Task: estimate the PET-OMat-S+D3(BJ) (machine-learned potential) result for orthorhombic C<sub>8</sub>H<sub>10</sub> (Pbca) (-3% biaxial strain in the (100) plane).
Answer: energy relative to the unstrained structure 0.608 meV/atom and average in-plane stress (tensile positive) -0.330 GPa

Task: estimate the MACE-MPA-0+D3(BJ) (machine-learned potential) result for trigonal Mg<sub>6</sub>SeS<sub>2</sub>Te<sub>3</sub> (P31m) (+1% biaxial strain in the (0001) plane).
Answer: energy relative to the unstrained structure 1.367 meV/atom and average in-plane stress (tensile positive) 0.780 GPa

Task: estimate the rev-vdW-DF2 result for trigonal ScBi<sub>3</sub>Sb<sub>2</sub>Te<sub>9</sub> (P3m1) (-0.5% uniaxial strain along [11-20]).
Answer: energy relative to the unstrained structure 0.131 meV/atom and longitudinal stress in uniaxial tension (+) or compression (−) -0.245 GPa

Task: estimate the rev-vdW-DF2 result for orthorhombic digallium pentatelluride (Cmc2<sub>1</sub>) (+1.6% uniaxial strain along [100], other dimensions held).
Answer: energy relative to the unstrained structure 1.464 meV/atom and longitudinal stress in uniaxial tension (+) or compression (−) 0.956 GPa

Q: What does r2SCAN give for Os2PO5 (I41/amd) (-3% uniaxial strain along [001]) (remark: doubtful)?
A: The energy relative to the unstrained structure is 5.048 meV/atom.

Q: What does BEEF-vdW give for rhombohedral Pb<sub>5</sub>SnZnSe<sub>7</sub> (R3m) (-1% uniaxial strain along [0001])?
A: The energy relative to the unstrained structure is 0.190 meV/atom and the longitudinal stress in uniaxial tension (+) or compression (−) is -0.183 GPa.

Task: estimate the PET-OMAD-S (machine-learned potential) result for Pd2AuTe6 (P-31m) (+2.4% biaxial strain in the (0001) plane, other dimensions held).
Answer: energy relative to the unstrained structure 14.21 meV/atom and average in-plane stress (tensile positive) 3.698 GPa

Q: What does r2SCAN give for cubic tin dioxide (Fd-3m) (-2.4% uniaxial strain along [110])?
A: The energy relative to the unstrained structure is 4.597 meV/atom and the longitudinal stress in uniaxial tension (+) or compression (−) is -3.897 GPa.

Task: estimate the PBEsol result for trigonal GaAl<sub>2</sub>As<sub>3</sub> (P3m1) (+3.6% biaxial strain in the (0001) plane, other dimensions held) (remark: doubtful: two programs disagree under PBEsol).
Answer: energy relative to the unstrained structure 30.19 meV/atom

Q: What does HISS give for orthorhombic W<sub>2</sub>MoCo<sub>3</sub> (Pmm2) (+2.4% biaxial strain in the (010) plane) (remark: doubtful)?
A: The energy relative to the unstrained structure is 12.36 meV/atom.

Q: What does r2SCAN+rVV10 give for N-Nb2O5 (C2/m) (-1.2% biaxial strain in the (001) plane)?
A: The energy relative to the unstrained structure is 4.962 meV/atom and the average in-plane stress (tensile positive) is -4.720 GPa.

Task: estimate the r2SCAN result for rhombohedral IrCu<sub>5</sub> (R32) (-2.25% biaxial strain in the (10-10) plane, other dimensions held) (remark: doubtful).
Answer: energy relative to the unstrained structure 17.06 meV/atom

Q: What does rev-vdW-DF2 give for rhombohedral SnBiSe<sub>3</sub> (R-3) (+0.8% biaxial strain in the (0001) plane)?
A: The energy relative to the unstrained structure is 0.805 meV/atom and the average in-plane stress (tensile positive) is 0.565 GPa.

Q: What does r2SCAN give for H-type lanthanum disilicate (P-1) (+0.8% uniaxial strain along [010])?
A: The energy relative to the unstrained structure is 0.393 meV/atom and the longitudinal stress in uniaxial tension (+) or compression (−) is 1.176 GPa.

Task: estimate the MACE-MPA-0 (machine-learned potential) result for V7Cr6 (R-3m) (+1.5% biaxial strain in the (0001) plane).
Answer: energy relative to the unstrained structure 4.890 meV/atom and average in-plane stress (tensile positive) 3.988 GPa

Task: estimate the SevenNet-l3i5 (machine-learned potential) result for cubic Pu<sub>4</sub>SeS<sub>3</sub> (Pm-3m) (+2.4% biaxial strain in the (001) plane).
Answer: energy relative to the unstrained structure 13.16 meV/atom and average in-plane stress (tensile positive) 3.716 GPa